| Compound | Space group | Theory | Result |
|---|---|---|---|
| CuBe2AlSe4 | I-4 | HSE06 under pressure (with r2SCAN's cells and pressures) | HSE06 bandgap deformation potential dE_g/dlnV 1.53 eV; HSE06 volume deformation potential of the minimum direct band gap 1.53 eV |
| Cs2OsO4F2 | R3, rhombohedral | HSE06 under pressure (with r2SCAN's cells and pressures) | HSE06 bandgap deformation potential dE_g/dlnV 1.28 eV; HSE06 volume deformation potential of the minimum direct band gap 0.65 eV |
| NaTl2IrF6 | Fm-3m | HSE06 under pressure (with r2SCAN's cells and pressures) | HSE06 bandgap deformation potential dE_g/dlnV -2.02 eV; HSE06 volume deformation potential of the minimum direct band gap -2.02 eV |
| Cs5S2Cl | P212121 | HSE06, on r2SCAN's cells | HSE06 bandgap deformation potential dE_g/dlnV -3.25 eV; pressure coefficient of the HSE06 band gap 286.5 meV per GPa |
| Cr(OH)2 | I4_122, tetragonal | HSE06 under pressure (with r2SCAN's cells and pressures) | HSE06 bandgap deformation potential dE_g/dlnV -0.89 eV; HSE06 volume deformation potential of the minimum direct band gap -2.02 eV |
| CsBaSb | Pnma, orthorhombic | HSE06 under pressure (with r2SCAN's cells and pressures) | HSE06 bandgap deformation potential dE_g/dlnV -2.87 eV; HSE06 volume deformation potential of the minimum direct band gap -2.87 eV |
| CsLi2BP2 | I4/mmm, tetragonal | HSE06 under pressure (with r2SCAN's cells and pressures) | HSE06 bandgap deformation potential dE_g/dlnV 0.87 eV; HSE06 volume deformation potential of the minimum direct band gap 0.78 eV |
| CsRb3S2 | P-4m2, tetragonal | HSE06 under pressure (with r2SCAN's cells and pressures) | HSE06 bandgap deformation potential dE_g/dlnV -2.16 eV; HSE06 volume deformation potential of the minimum direct band gap -2.38 eV |
| Ba3P2Se8 | C2 | HSE06, on r2SCAN's cells | HSE06 bandgap deformation potential dE_g/dlnV 3.38 eV; pressure coefficient of the HSE06 band gap -112.0 meV per GPa |
| Cs2AgSbI6 | P-3m1, trigonal | HSE06 under pressure (with r2SCAN+rVV10's cells and pressures) | HSE06 bandgap deformation potential dE_g/dlnV 2.98 eV; HSE06 volume deformation potential of the minimum direct band gap 2.85 eV |
| Ca3AlSb3 | Cmce, orthorhombic | HSE06, on r2SCAN+rVV10's cells | HSE06 bandgap deformation potential dE_g/dlnV 1.95 eV; pressure coefficient of the HSE06 band gap -45.8 meV per GPa |
| K2NaSe2Br | P6_3/mmc, hexagonal | HSE06 under pressure (with r2SCAN+rVV10's cells and pressures) | HSE06 bandgap deformation potential dE_g/dlnV -0.74 eV; HSE06 volume deformation potential of the minimum direct band gap -0.74 eV |
| Fr2SeBr6 | Fm-3m | HSE06 under pressure (with r2SCAN+rVV10's cells and pressures) | HSE06 bandgap deformation potential dE_g/dlnV 2.55 eV; HSE06 volume deformation potential of the minimum direct band gap 1.60 eV |